DFT results

When O-site N (NO) (5-fold site) in strontium copper tellurate (Sr₂CuTeO₆) (I4/m) (doped with 3.33% nitrogen) is calculated with GGA-PBEsol, the lattice constant a is 5.433 Å, the lattice constant c is 8.482 Å, the mean distance from the doped site to its nearest neighbour is 1.980 Å and the change in volume per atom is 0.038 %.
When Fe6CoPtPd2Ni2 (Cm) is calculated with BLYP, the density of states within about 0.4 eV of the Fermi level is 0.853 states/eV per atom, the spin polarisation near the Fermi level is -39.86 % and the largest spin moment on one atom is 2.726 μB.
When an isolated sheet of GaAlTe₂ (P3m1) (thickness of 2 layers) is calculated with PBE+D3(BJ), the calculated band gap is 1.1 eV.
When a neutral Ge vacancy (site 4 of 6) in Ge3C (P3m1) (32-atom cell) is calculated with GGA-PBEsol (remark: doubtful), the density of states within about 0.4 eV of the Fermi level is 0.198 states/eV per atom.